Simulation summary

When a dilute Sb solute in ScHf6N in C2/c is calculated with DFT (r2SCAN), the heat of solution of Sb on Sc's site is -1.02 eV, the heat of solution of Sb on Sc's site at saturation is 1.56 eV and the change of volume by one atom of Sb on Sc's site is -4.7 Å³.